First-principles data

Task: estimate the DFT (LDA) result for SnSb2P2I2 [R3m].
Answer: heat of formation -0.06 eV per atom